Calculated properties

TiGe in P6₃/mmc, #194 by r2SCAN -> D(E_F) 0.226 states/eV per atom, mean Fermi velocity ⟨v_F⟩ 3.561 10⁵ m/s
FeNbSe₄ in Cm, #8, 2D form, 5-layer slab by LDA (remark: doubtful) -> D(E_F) 0.358 states/eV per atom
Si₂CGe in R3m, #160 by BLYP -> D(E_F) 0.223 states/eV per atom, mean Fermi velocity ⟨v_F⟩ 7.786 10⁵ m/s
ZrNb2 in Fmmm, (010) surface, 9.9 Å film by PBE (remark: doubtful) -> D(E_F) 1.551 states/eV per atom
1T-TiSSe, 2D form, 5-layer slab by PBEsol -> D(E_F) 0.242 states/eV per atom
osbornite (titanium nitride), (110) face, 7.4 Å thick film by PBEsol -> D(E_F) 0.436 states/eV per atom
(111)-oriented bcc indium surface, 7.7 Å thick film by r2SCAN+SOC (remark: doubtful) -> D(E_F) 0.279 states/eV per atom
TiSnSe4 in P2/m by LDA -> D(E_F) 0.302 states/eV per atom
(110)-oriented ordered Ta₀.₅Nb₀.₅Se₄ surface in P422, #89, 16.7 Å thick film by PBEsol -> D(E_F) 0.307 states/eV per atom
Ti3Ag in Pm-3m by PBEsol -> D(E_F) 2.206 states/eV per atom, mean Fermi velocity ⟨v_F⟩ 1.521 10⁵ m/s
(010)-oriented PtNiSi₂ surface in Pmn2₁, #31, 16.2 Å thick film by PBEsol -> D(E_F) 0.437 states/eV per atom
B20 NiSi in P213, (001) surface, 11.2 Å film by PBEsol -> D(E_F) 0.320 states/eV per atom